Computed values

Crystal; Symmetry; System; Method; Remark; Result
non-crystalline In-Ga oxide of metal composition In:Ga = 1:2; -; "O atom (bonded to 2 In and 1 Ga; 3.47 Å from the defect) at an O vacancy (charge 0; the missing O was bonded to 2 In and 1 Ga; nearest metals Ga at 1.6 Å, In at 1.7 Å, In at 2.7 Å, In at 2.9 Å and Ga at 3.4 Å)"; r2SCAN meta-GGA; "such values missed their lab check; a learned potential made the glass"; "¹⁷O quadrupolar coupling constant C_Q 6.14 MHz; η_Q 0.25"
NbC; #225; vacancy-mediated vanadium diffusion, Nb-site species + V_Nb pair, chemical-potential range cut off by elemental precipitation or spontaneous vacancies, stability against other compounds not imposed; optB86b-vdW on r²SCAN geometries; "the same calculation in r2SCAN missed its lab check; diffusion in real samples may be far faster"; "diffusion activation energy at the equilibrium vacancy concentration under Nb-rich conditions 8.11 eV; diffusion activation energy at the equilibrium vacancy concentration under C-rich conditions 7.98 eV"
zircon-type HfSiO4; -; Ni_Hf, spin-1 center in the 0 charge state, symmetry close to C1; DD-PBE0 on HSE06 geometries; -; "total hafnium spin population 0.00 electrons; total nickel spin population 1.79 electrons; total oxygen spin population 0.20 electrons; total silicon spin population 0.01 electrons"
ordered GeSe0.25S0.75; #2; I_S, ordered compound, not a random alloy, Wyckoff site 2i, 3 × Ge at d_avg = 2.43 Å; r²SCAN+rVV10 with HSE06 band edges + a hydrogenic model with r²SCAN's band mass; this method missed its lab check; "(1+/0) thermodynamic transition level above the valence band edge 1.59 eV; (1+/0) thermodynamic transition level below the conduction band edge 0.03 eV"